DFT results

Within HSE, Cd3Sn2SSe4 in R3m (on the lattice of Cd3Zn2SSe4) is found to have a theoretical minimum direct energy gap of 0.947 eV.
BiScOS<sub>2</sub> in P4/nmm, tetragonal was studied in vdW-DF-cx, where its arithmetic mean of the Voigt and Reuss shear moduli equals 34.89 GPa, its VRH Young's modulus equals 91.41 GPa, its elastic modulus C<sub>11</sub> equals 148.4 GPa, its elastic modulus C<sub>12</sub> equals 68.84 GPa, its elastic modulus C<sub>13</sub> equals 45.66 GPa and its elastic modulus C<sub>33</sub> equals 115.8 GPa.
Mg<sub>2</sub>TeCl<sub>2</sub> in P-3m1, trigonal was studied in rev-vdW-DF2, where its incompressibility equals 28 GPa.
Chevrel-phase Mo<sub>3</sub>Te<sub>4</sub> (-1% uniaxial strain along [0001]) was studied in r2SCAN+D3(BJ)-ATM, where its energy difference ΔE with respect to the unstrained lattice equals 0.239 meV per atom and its uniaxial stress (tension positive) equals -0.315 GPa.
Within AM05, KScRu2O6 in P4/mmm (at 3 GPa) is found to have a mean density of states in a window of roughly ±0.2 eV centred on E<sub>F</sub> of 0.588 states/eV per atom.
Ti<sub>7</sub>CoCu<sub>8</sub> in Pmm2, orthorhombic (+3% uniaxial strain along [001], other dimensions held) was studied in r²SCAN, where its mean distance to the closest neighbouring atom equals 2.545 Å, its min. Co–1NN distance equals 2.442 Å and its maximum distance from Co to its first-shell neighbors equals 3.151 Å.
Au<sub>3</sub>AgSn<sub>3</sub> in Cm, monoclinic (+1% biaxial strain in the (100) plane) was studied in DFT-LDA, where its theoretical energy band gap equals 0.0 eV.
Hf<sub>4</sub>Ir<sub>3</sub>Au in Pm, monoclinic was studied in r²SCAN, where its density equals 16.84 g/cm³, its mean distance to the closest neighbouring atom equals 2.719 Å, its cell length a equals 5.449 Å, its unit-cell parameter b equals 4.391 Å, its lattice parameter c equals 6.495 Å and its ∠(a, c) of the conventional cell equals 109.3 °.
Pt<sub>3</sub>Al in Pm-3m, cubic (-0.8% biaxial strain in the (110) plane) was studied in r²SCAN, where its volume per atom equals 15 A^3/atom.
Within HSE03, SbF<sub>3</sub> in P6<sub>3</sub>/mmc, hexagonal is found to have an electron effective mass of 4.97 m₀.
Within r2SCAN+D4, C7H8N4Te in P21 (remark: doubtful) is found to have an electron effective mass of 4.57 m₀.
Within PET-OMat-S (machine-learned potential), Li3BiSe4 in I-42m is found to have a volume per atom of 27 A^3/atom.
Within r²SCAN, Ga<sub>4</sub>AlN<sub>2</sub>As<sub>3</sub> in R3m, rhombohedral (at 10 GPa) is found to have a cell length a of 3.554 Å, a lattice parameter c of 44.54 Å, a density of 5.712 g/cm³, a mean distance to the closest neighbouring atom of 2.125 Å, a min. As–1NN distance of 2.287 Å and a maximum distance from As to its first-shell neighbors of 2.376 Å.
Within MACE-MPA-0 (machine-learned potential), Li<sub>3</sub>MoO<sub>3</sub>H<sub>3</sub> in R3, rhombohedral (remark: doubtful: it relaxed to a cell whose proportions differ from the given one's by over 8%) is found to have an elastic modulus C<sub>11</sub> of 113.4 GPa, an elastic modulus C<sub>12</sub> of 49.73 GPa, an elastic modulus C<sub>13</sub> of 12.97 GPa, an elastic modulus C<sub>33</sub> of 29.95 GPa and an elastic modulus C<sub>44</sub> of -6.78 GPa.
Within GGA-PBEsol, SnSb<sub>3</sub> in I4/mmm, tetragonal is found to have a volume per atom of 28 A^3/atom.
Y<sub>2</sub>Zn<sub>2</sub>Pb in P4/mbm, tetragonal was studied in r2SCAN+rVV10 (remark: doubtful), where its mean density of states in a window of roughly ±0.2 eV centred on E<sub>F</sub> equals 0.386 states/eV per atom.
Within GFN1-xTB (tight binding), bcc W (-0.75% uniaxial strain along [111]) is found to have an energy difference ΔE with respect to the unstrained lattice of 1.201 meV per atom and a uniaxial stress (tension positive) of -3.242 GPa.
Within GGA-PBEsol, AuAg in R-3m, rhombohedral is found to have a mean density of states in a window of roughly ±0.2 eV centred on E<sub>F</sub> of 0.276 states/eV per atom, an average Fermi velocity of 13.26 10⁵ m/s, an arithmetic mean of the Voigt and Reuss shear moduli of 32.21 GPa, a VRH Young's modulus of 90.06 GPa, a total energy with respect to the I41/amd structure of 10.71 meV per atom and a ν<sub>H</sub> of 0.398.
Within GGA-PBEsol, Ta7Ir in Im-3m is found to have a ν<sub>H</sub> of 0.381, an isotropic aggregate V<sub>P</sub> of 4.156 km s⁻¹, a speed of sound (shear waves, polycrystal) of 1.821 km s⁻¹ and a Debye temperature from elastic wave velocities of 238.1 K.
Within GGA-PBEsol, Co<sub>3</sub>NiCu<sub>2</sub> in P4mm, tetragonal (+1% biaxial strain in the (001) plane) is found to have a mean density of states in a window of roughly ±0.2 eV centred on E<sub>F</sub> of 0.985 states/eV per atom, a spin polarization P close to the Fermi level of -66.64 %, a largest atomic spin magnetic moment of 1.612 μ_B, an energy difference ΔE with respect to the unstrained lattice of 1.388 meV per atom and an average in-plane stress (σ<sub>xx</sub> + σ<sub>yy</sub>)/2 (tensile > 0) of 2.074 GPa.
Within HSE, SrCaPd2Al4Si2 in C2 (+2.4% biaxial strain in the (100) plane) is found to have a theoretical energy band gap of 0.0 eV.
Cd<sub>4</sub>Cu<sub>3</sub> in I4/mmm, tetragonal was studied in PET-MAD-S 1.6 (machine-learned potential), where its wavenumber of the lowest-lying optical phonon at the Brillouin zone centre (negative if imaginary) equals 37.81 cm⁻¹.
Within HSE, RuCuAl<sub>4</sub> in C2/m, monoclinic (+3% uniaxial strain along [100]) is found to have a mean density of states in a window of roughly ±0.2 eV centred on E<sub>F</sub> of 0.174 states/eV per atom.
Sn<sub>4</sub>SSe<sub>2</sub>Te in I-4m2, tetragonal was studied in GGA-PBEsol, where its formation energy from the elements equals -0.4 eV per atom.
Within PET-OMat-S (machine-learned potential), MgMn<sub>2</sub>Rh<sub>3</sub> in P4/mmm, tetragonal is found to have an arithmetic mean of the Voigt and Reuss shear moduli of 69.16 GPa, a VRH Young's modulus of 178.6 GPa, an elastic modulus C<sub>11</sub> of 217.6 GPa, an elastic modulus C<sub>12</sub> of 112.2 GPa, an elastic modulus C<sub>13</sub> of 107.3 GPa and an elastic modulus C<sub>33</sub> of 194.9 GPa.
Fe<sub>7</sub>Ni<sub>2</sub> in P-3m1, trigonal (+1.2% biaxial strain in the (0001) plane) was studied in PET-OMat-S (machine-learned potential), where its energy difference ΔE with respect to the unstrained lattice equals 3.499 meV per atom and its average in-plane stress (σ<sub>xx</sub> + σ<sub>yy</sub>)/2 (tensile > 0) equals 3.998 GPa.
Li<sub>5</sub>MnPt<sub>6</sub> in Immm, orthorhombic (spins alternating (110) planes) was studied in r²SCAN, where its mean density of states in a window of roughly ±0.4 eV centred on E<sub>F</sub> equals 0.382 states/eV per atom and its largest atomic spin magnetic moment equals 3.827 μ_B.
FeCuSi in Cmcm, orthorhombic was studied in HSEsol, where its net magnetization equals 0.0 μB per atom.
Cr<sub>3</sub>NbV<sub>2</sub>N<sub>6</sub> in P3m1, trigonal was studied in TASK (remark: doubtful), where its mean density of states in a window of roughly ±0.4 eV centred on E<sub>F</sub> equals 0.482 states/eV per atom, its spin polarization P close to the Fermi level equals 14.16 % and its largest atomic spin magnetic moment equals 2.963 μ_B.
Within GGA-PBEsol, Rh<sub>4</sub>NiPtAl<sub>6</sub> in P4/mmm, tetragonal is found to have a formation energy from the elements of -1.0 eV per atom.
SnGeSe4 in C2/m (on the lattice of SnPtSe4) was studied in rev-vdW-DF2, where its power reflection coefficient at 589 nm equals 37.12 %, its RI at 589 nm equals 3.365, its extinction coefficient k at 589 nm equals 1.534, its RI at 193 nm equals 0.914 and its extinction coefficient k at 193 nm equals 2.304.
Within r2SCAN+D3(BJ), Hf<sub>3</sub>S<sub>5</sub>Se in Cm, monoclinic is found to have a hole effective mass (harmonic mean over directions) of 0.473 m₀.